compound  system  functional  result
atomic H on the Rh(100) surface  the most weakly bound atom of an adsorbed layer of 15.5 H atoms/nm² (9 per cell), with the others left on the surface, most stable site  rev-vdW-DF2  height of H above the clean surface's top atoms 1.15 Å; distance from H to the nearest Rh 1.73 Å; distance from H to the nearest H 2.07 Å; distance from H to the nearest other H of the layer 2.07 Å; Bader charge of H -0.04 e
one hydrogen atom replacing a host atom 4.0 Å beneath the (0001) face of ferromagnetic cobalt  H sits at the side of the vacancy, whose formation is included  rev-vdW-DF2  height of H above the clean surface's top atoms -4.22 Å; displacement of H from the lattice site 1.08 Å; distance from H to the nearest Co 1.69 Å; Bader charge of H -0.19 e; change in the slab's magnetic moment -1.9 μB; largest displacement of a host atom 0.05 Å
transition state for diffusion of H into the Si-terminated MnP-type RhSi(011) surface  axes b < a < c, the most weakly bound atom of an adsorbed layer of 10.1 H atoms/nm² (8 per cell), with the others left on the surface, between its most stable site on the surface and that up to 2.15 Å deep  rev-vdW-DF2  height of H above the clean surface's top atoms -0.64 Å; distance from H to the nearest Si 1.66 Å; distance from H to the nearest Rh 1.69 Å; distance from H to the nearest other H of the layer 2.79 Å; Bader charge of H -0.40 e
H_Ni in δ-Ni2Si(100) (Ni-terminated, 3.8 Å below the surface)  axes b < a < c, H sits at the side of the vacancy, whose formation is included  rev-vdW-DF2  height of H above the clean surface's top atoms -3.77 Å; displacement of H from the lattice site 1.26 Å; distance from H to the nearest Ni 1.60 Å; distance from H to the nearest Si 1.94 Å; Bader charge of H -0.22 e; largest displacement of a host atom 0.16 Å